Computed values

According to r2SCAN+rVV10//rev-vdW-DF2, the reaction CH3CO* → CH3* + CO* on Ru(10-15) (remark: not checked against measurements) has a reaction energy E_rxn, non-interacting separate adsorbates of -0.82 eV.

According to optB88-vdW//rev-vdW-DF2, the reaction Al(CH3CH(CH2)CH3)3* → Al(CH3CH(CH2)CH3)2* + CH3CH(CH2)CH3* on Al-terminated γ-TiAl(110) (remark: this method puts whole depositions too far uphill) has a reaction energy E_rxn, non-interacting separate adsorbates of -0.35 eV.

According to rev-vdW-DF2, Al(CH3)2Cl2(a) → Al(CH3)Cl2(a) + CH3(a), RhAl(110), Al/Rh termination (remark: this method puts whole depositions too far uphill) has a reaction energy E_rxn, non-interacting separate adsorbates of -0.51 eV.

At the rev-vdW-DF2//r2SCAN+rVV10 level, the reaction C4H9S* → C4H9* + S* at a full inhibitor layer of butanethiol (bound by BuSH → C4H9S* + ½ H2; 5.6 per nm²) on bare TiN(100) slab (surface cell area 1.78 nm²) (remark: r2SCAN+rVV10 missed its lab check on layers' densities and losses; the products may lie far above their lowest places) shows a reaction energy before product desorption of 2.29 eV.

At the rev-vdW-DF2//r2SCAN+rVV10 level, the reaction BuPO3H2 → C4H10O3P* + H* (by C-H scission; BuPO3H2 = butylphosphonic acid) on bare Mo(110) (1.12 nm² cell) (remark: not checked against measurements) shows a reaction energy from the separated reactants to the adsorbed products, with the surface annealed of -2.19 eV.

According to optB88-vdW//r2SCAN+rVV10, the reaction O-H* + HfCp(NMe2)3 → O-Hf(NMe2)3* + CpH (HfCp(NMe2)3 = (cyclopentadienyl)tris(dimethylamido)hafnium) on a-Si2N2O surface with 1.7 NH2 nm⁻², 3.4 OH nm⁻² and 3.4 NH nm⁻² (surface cell area 1.18 nm²) (remark: not checked against measurements; its edge-sharing tetrahedra may be unusually reactive; one patch of a glass that a learned potential made; the slab has a lower form) has a ΔEr for non-interacting reactants going to non-interacting products of -0.95 eV.

At the optB88-vdW//rev-vdW-DF2 level, SiBrI(ads) → SiI(ads) + Br(ads) on Si-terminated tetragonal WSi2(112) (remark: not checked against measurements) shows a reaction energy E_rxn, non-interacting separate adsorbates of -0.32 eV.

According to HSE06-D3(BJ)//r2SCAN+rVV10, the reaction N-H* + MoCl5 → N-MoCl4* + HCl at a full inhibitor layer of benzotriazole (bound by benzotriazole + NH2* → C6H4N3* + NH3; 3.4 per nm²) on amorphous Si3N4 with 4.3 NH2 and 4.3 NH per nm² (1.16 nm² cell) (remark: not checked against measurements; its edge-sharing tetrahedra may be unusually reactive; one patch of a glass that a learned potential made; other bonds change too; the by-product is still bonded; the slab has a lower form) has an E(intermediate with bound byproduct) − E(separated reactants) of 0.38 eV.

At the optB88-vdW//rev-vdW-DF2 level, the reaction of adsorbed Ta(C2H5)F4 with adsorbed H to form adsorbed TaF4 and adsorbed C2H6 on the Al-terminated (110) facet of Al3Ta (remark: this method puts whole depositions too far uphill) shows a reaction energy E_rxn, non-interacting separate adsorbates of -0.61 eV.

At the RPBE//r2SCAN+rVV10 level, the etch step *RhCl + *Cl → RhCl2(g) (the Rh is an adatom, and takes Cl from the terrace) on (111) surface of rhodium carrying 6.0 Cl per nm² on the terrace (0.99 nm² supercell) (remark: not checked against measurements; another form of the site takes a further ligand with no barrier; its electronic state is in doubt; other bonds change too; r2SCAN+rVV10's magnetism here may be an artefact; the open-shell product is less sure) shows a reaction energy including product desorption of 1.54 eV.

At the r2SCAN+rVV10//rev-vdW-DF2 level, the elementary step CHC* → C2* + H* at the Co/Si-terminated (110) surface of CoSi2 (remark: not checked against measurements) shows a reaction energy E_rxn, non-interacting separate adsorbates of 0.31 eV.

According to r2SCAN+rVV10//rev-vdW-DF2, the reaction N2H4* + Br* → NH2NH* + HBr* on the W(110) surface (remark: not checked against measurements) has a reaction energy E_rxn, non-interacting separate adsorbates of 1.31 eV.

According to RPBE//rev-vdW-DF2, the reaction CHCHCHCHCC* + O* → CCHCHCHCC* + OH* on the Cu(111) surface (remark: not checked against measurements) has a reaction energy E_rxn, non-interacting separate adsorbates of -0.45 eV.

At the r2SCAN+rVV10//rev-vdW-DF2 level, the reaction Al(dmap)Cl2* → AlCl2* + dmap* on Al/Ni-terminated NiAl(110) (dmap: 1-dimethylamino-2-propoxide) (remark: this method puts whole depositions too far uphill; an adsorbate has partly split) shows a reaction energy E_rxn, non-interacting separate adsorbates of 0.81 eV.

At the RPBE//r2SCAN+rVV10 level, the etch step (*Si)SiH3 + H(g) → *Si• + SiH4(g) (H• breaking the last Si-Si back bond; once the site has reacted with 2 H2) on hydrogen-terminated silicon (110) with one Si-H bond per top-layer atom (cell area 1.25 nm²) (remark: not checked against measurements; may include the relief of strain in an etched pit) shows a ΣE(isolated products) − ΣE(isolated reactants) of -2.72 eV, an E(adsorbed products) − E(separated reactants) of -2.46 eV and an E_des of the gaseous product of -0.26 eV.

At the r2SCAN+rVV10//rev-vdW-DF2 level, the reaction SiH2Cl2* → SiHCl2* + H* on Si-terminated IrSi(011) (axes b < a < c) (remark: not checked against measurements) shows a reaction energy E_rxn, non-interacting separate adsorbates of -1.97 eV.